Simulation summary

crystal  functional  remark  log10 of the forward rate constant in s⁻¹ (200 °C)  log10 of the forward rate constant in s⁻¹ (300 °C)  log10 of the forward rate constant in s⁻¹ (400 °C)  log10 of the backward rate constant in s⁻¹ (300 °C, per site at unit coverages)
dissociation of adsorbed CHNH2 into CHNH* and H* on Si-terminated Mo5Si3(110)  harmonic transition-state theory on rev-vdW-DF2  this method missed its lab check on barriers  2.5  4.4  5.8  -0.6